Simulation summary

Q: What does HSE06 on r²SCAN+rVV10 geometries give for a freestanding (100)-oriented nonpolar Pbcn Hf<sub>0.5</sub>Zr<sub>0.5</sub>O<sub>2</sub> thin film with a thickness of 6 cation layers (indexed on a 4.9 × 5.7 × 5.2 Å cell, Hf and Zr in alternate planes, with 1 × (O replaced by 2 F) on each face per 30 Å² cell) (remark: not checked against measurements; the bare film is only metastable)?
A: The oxygen-to-fluorine substitution energy of the bare film per O replaced by 2 F (reactant HF, byproduct H<sub>2</sub>O, negative if favorable) is -2.728 eV and the ΔIP vs. bare film (bulk VBM reference, mean of both surfaces) is 0.80 eV.